Computed values

MgPt6Sn (P4/mmm), neutral Sn-site vacancy (VSn), supercell of 32 atoms | HSE06 | D(E) averaged from about 0.4 eV below to about 0.4 eV above EF 0.579 states/eV per atom
CoIrO6Sr3 (R-3c), Fe dopant on an Ir site (FeIr), 1/4 substitution | PBEsol | D(E) averaged from about 0.4 eV below to about 0.4 eV above EF 0.482 states/eV per atom | degree of spin polarisation around EF -60.47 % | M_tot per cell 16.95 Bohr magnetons | largest single-site spin moment (m_max) 2.622 Bohr magnetons
NV2 (P42/mnm) | HSE06 | D(E) averaged from about 0.4 eV below to about 0.4 eV above EF 0.583 states/eV per atom
Co3Cu4Ni3 (P3m1), Zn dopant on a Ni site (ZnNi) (next to 6 Co and 6 Ni), 11.1% Zn-doped | r²SCAN+rVV10 | D(E) averaged from about 0.4 eV below to about 0.4 eV above EF 0.700 states/eV per atom | degree of spin polarisation around EF -52.01 % | M_tot per cell 20.15 Bohr magnetons | largest single-site spin moment (m_max) 1.974 Bohr magnetons
BiPt9Sn2 (P4/mmm) | r2SCAN | D(E) averaged from about 0.4 eV below to about 0.4 eV above EF 0.461 states/eV per atom
Ni2RhTa (Amm2), neutral Ni-site vacancy (VNi) (site 1 of 3), supercell of 32 atoms | N12 | D(E) averaged from about 0.4 eV below to about 0.4 eV above EF 0.510 states/eV per atom
TeY8 (P-62m) | mBEEF | D(E) averaged from about 0.4 eV below to about 0.4 eV above EF 1.067 states/eV per atom
Hf2Zr2Al3 (Cmmm), neutral Hf-on-Al antisite (site 1 of 2), 28-atom cell | LDA | D(E) averaged from about 0.4 eV below to about 0.4 eV above EF 0.750 states/eV per atom
As3Ni4Y2Zn (P-4m2) | HSE06 | D(E) averaged from about 0.4 eV below to about 0.4 eV above EF 0.366 states/eV per atom
S4Se2Sn2Ta (C2/m), neutral Ta antisite on the Sn site (TaSn), supercell of 27 atoms | HSE06+D3(BJ) | D(E) averaged from about 0.4 eV below to about 0.4 eV above EF 0.244 states/eV per atom
Ta5V2C7 (R-3m) | r²SCAN+SOC | D(E) averaged from about 0.4 eV below to about 0.4 eV above EF 0.369 states/eV per atom
Bi2TiZr6 (P-62m) | LDA | D(E) averaged from about 0.4 eV below to about 0.4 eV above EF 0.810 states/eV per atom
MgAu6Ag (P-6m2), Li substituting for Au (site 2 of 2), 1 in 18 | optB86b-vdW | D(E) averaged from about 0.4 eV below to about 0.4 eV above EF 0.293 states/eV per atom
Cu8Ni4Y (C2/m), neutral interstitial H atom (H_i), supercell of 26 atoms | r2SCAN | D(E) averaged from about 0.4 eV below to about 0.4 eV above EF 0.546 states/eV per atom
C2Hf3N3Zr2 (C2/m), Ti dopant on a Zr site (TiZr), 1/6 substitution | HSE06 | D(E) averaged from about 0.4 eV below to about 0.4 eV above EF 0.194 states/eV per atom
InScTe2 (R3m), Bi dopant on a Te site (BiTe) (site 1 of 2), 1/14 substitution | HSE06 | D(E) averaged from about 0.4 eV below to about 0.4 eV above EF 0.110 states/eV per atom
Ti4Fe3Pd (P4/mmm), neutral Ti-on-Fe antisite (site 2 of 3), 32-atom cell | r²SCAN+rVV10 (remark: doubtful) | D(E) averaged from about 0.4 eV below to about 0.4 eV above EF 0.739 states/eV per atom | degree of spin polarisation around EF 4.31 % | M_tot per cell 7.106 Bohr magnetons | largest single-site spin moment (m_max) 1.918 Bohr magnetons
HfTiCrIr (I4/mmm) | optPBE-vdW | D(E) averaged from about 0.4 eV below to about 0.4 eV above EF 0.828 states/eV per atom | degree of spin polarisation around EF -28.66 % | largest single-site spin moment (m_max) 0.922 Bohr magnetons | enthalpy of mixing ΔH_mix from the P4/mmm end members Hf2CrIr and Ti2CrIr 32.68 meV/atom
Hf2Zr5NbN8 (P2/m), neutral Nb-on-Zr antisite (site 2 of 2), 32-atom cell | r2SCAN | D(E) averaged from about 0.4 eV below to about 0.4 eV above EF 0.321 states/eV per atom
ZrNbSe2Te2 (P2/m), neutral Te vacancy, 24-atom cell | optB88-vdW | D(E) averaged from about 0.4 eV below to about 0.4 eV above EF 0.557 states/eV per atom
La6IrTe2 (P31m) | MVS | D(E) averaged from about 0.4 eV below to about 0.4 eV above EF 1.010 states/eV per atom
La2Ir3AgGa4 (P-4m2) | r²SCAN+rVV10 | D(E) averaged from about 0.4 eV below to about 0.4 eV above EF 0.660 states/eV per atom
PPtS (P213), Br dopant on a S site (BrS), 1/16 substitution | LDA | D(E) averaged from about 0.4 eV below to about 0.4 eV above EF 0.447 states/eV per atom
N3Ti2Zr (P-3m1), Bi dopant on a Zr site (BiZr), 1/8 substitution | mBEEF | D(E) averaged from about 0.4 eV below to about 0.4 eV above EF 0.397 states/eV per atom
HfNb2S8Ta (C2/m) | r²SCAN+D3(BJ) | D(E) averaged from about 0.4 eV below to about 0.4 eV above EF 0.358 states/eV per atom
Hf3NiSb2Zr3 (P31m), neutral Zr antisite on the Hf site (ZrHf), supercell of 27 atoms | HSE06 | D(E) averaged from about 0.4 eV below to about 0.4 eV above EF 0.486 states/eV per atom
Hf2S10TiV2 (P-3m1) | r2SCAN | D(E) averaged from about 0.4 eV below to about 0.4 eV above EF 0.319 states/eV per atom | degree of spin polarisation around EF 79.49 % | largest single-site spin moment (m_max) 1.249 Bohr magnetons
TiCo2Se3 (P21/m), neutral Se vacancy (next to 2 Co and 2 Ti), 24-atom cell | rVV10 | D(E) averaged from about 0.4 eV below to about 0.4 eV above EF 0.919 states/eV per atom | degree of spin polarisation around EF -17.14 % | M_tot per cell 7.214 Bohr magnetons | largest single-site spin moment (m_max) 1.203 Bohr magnetons
La2ZnGe (Fm-3m), neutral H interstitial, 32-atom cell | PBEsol | D(E) averaged from about 0.4 eV below to about 0.4 eV above EF 0.694 states/eV per atom
AgNi2Sc (P4/mmm), Ti dopant on a Sc site (TiSc), 1/8 substitution | r2SCAN | D(E) averaged from about 0.4 eV below to about 0.4 eV above EF 0.577 states/eV per atom
Al4Co3Ni2Ru3 (P2/m), Pd dopant on a Co site (PdCo) (8-fold site), 11.1% Pd-doped | r2SCAN | D(E) averaged from about 0.4 eV below to about 0.4 eV above EF 0.759 states/eV per atom | degree of spin polarisation around EF -13.25 % | M_tot per cell 9.985 Bohr magnetons | largest single-site spin moment (m_max) 1.389 Bohr magnetons
P2Ru4Y (P42/mnm), Cu dopant on a Ru site (CuRu), 1/16 substitution | r2SCAN | D(E) averaged from about 0.4 eV below to about 0.4 eV above EF 0.713 states/eV per atom